Computed values

Calculations on the (101) surface of AlHo2 (#62) (Ho-terminated, with Al and 2 Ho beneath) with DFT-r2SCAN yield an E_vac − EF of 3.39 eV.

Calculations on the (11-20) surface of PtZr6Sb2 (#189) (terminated by 2 Zr, with PtSb2 beneath) with DFT-r2SCAN yield an E_vac − EF of 3.23 eV.